First-principles data

## O vacancy with added H and F near the interface of orthorhombic Hf0.5Zr0.5O2(100) on amorphous SiO2, 0.7 Å deep in the o-phase Hf0.5Zr0.5O2, relative to interface 1
DFT (r2SCAN) results
remark: one site in one model; shallow levels aren't counted; its depth differs with its charge
favored charge state at E_F = E_V of orthorhombic Hf0.5Zr0.5O2: 2 e
q_stable at E_F = E_CBM of orthorhombic Hf0.5Zr0.5O2: -2 e

## an O vacancy with 2 N in place of 2 O beside it near the interface of orthorhombic Hf0.5Zr0.5O2(100) on amorphous Al2O3, 0.7 Å into the amorphous Al2O3 from interface 1
TASK results
remark: one site in one model; shallow levels aren't counted
favored charge state at E_F = E_V of orthorhombic Hf0.5Zr0.5O2: 2 e
q_stable at E_F = E_CBM of orthorhombic Hf0.5Zr0.5O2: -1 e